First-principles data

crystal, symmetry, theory, result
Mg4Pt5Zr, "P4/mmm, tetragonal", r²SCAN, Fermi-level density of states g(E_F) in the presence of SOC 0.37 per eV per atom; cohesive energy with SOC 4.71 eV/atom
BaRh2Zn2, "I4/mmm, tetragonal", r²SCAN, atomic volume 20 Å3/atom
Y3CSe, C2/c, r²SCAN, "ω_p 1.58 eV; rms band velocity at the Fermi level 2.44 ×10⁵ m/s; ρ_0λ product 51.3 ×10⁻¹⁶ Ω m²; ħω_p,min 1.14 eV; maximum Drude plasma frequency 2.06 eV; ρ × λ (best axis) 31.6 ×10⁻¹⁶ Ω m²"
CoMoRu2, "P4/mmm, tetragonal", r²SCAN, shear modulus 142 GPa; modulus of elasticity in tension 361 GPa; negative ratio of transverse to axial strain 0.27; density 11.2 g/cm³; modulus of hydrostatic compression 262 GPa; elastic anisotropy index Aᵁ 0.98